DFT results

KRhPbH6 [F-43m, cubic] by r²SCAN shifted to the HSE06 gap+SOC -> photon energy hν at the 10 per micron onset of direct absorption 3.54 eV, α_direct at λ = 589 nm 0.00 per μm, limiting efficiency of a 0.5-micrometre-thick solar cell based on the direct absorption spectrum 4.0 %
KC3O4N3 [C2/m, monoclinic] by r²SCAN -> Pugh's ratio B/G 2.53, longitudinal sound velocity 3.92 km/s, S-wave velocity VS 2.00 km/s, average sound velocity 2.24 km/s, θD 286 K, minimum lattice thermal conductivity κ_min 0.81 W m-1 K-1